Computed values

Q: What does r2SCAN-D4//ωB97X-D3(BJ) give for the gas-phase dissociation WO2(OH)(OtBu) → WO2(OH) + OtBu (remark: not checked against measurements)?
A: The bond dissociation energy at 0 K is 4.79 eV.

Q: What does transition-state theory on HSE06-D3(BJ)//r2SCAN+rVV10 give for the reaction [C4H9O3P]H* + Hf(NEtMe)4 → [C4H9O3P]Hf(NEtMe)3* + HNEtMe (Hf(NEtMe)4 = tetrakis(ethylmethylamido)hafnium) at a full inhibitor layer of butylphosphonic acid (bound by BuPO3H2 + OH* → PC4H10O3* + H2O; 3.4 per nm²) on amorphous SiO2 with 4.1 OH per 100 Å² of surface (cell footprint 1.45 nm², gas pressure set to 10 Pa) (remark: not checked against measurements; a chelated product may be lower; from a constrained structure, not a true saddle; one patch of a glass that a learned potential made; the slab has a lower form; the top may be a constrained point on the way into the layer; with estimated vibrations)?
A: The log10 of the net turnover frequency in s⁻¹ at 150 °C, neglecting competing reactions is -6.4, the log10 of the net turnover frequency in s⁻¹ at 250 °C, neglecting competing reactions is -6.6 and the log10 of the net turnover frequency in s⁻¹ at 350 °C, neglecting competing reactions is -6.7.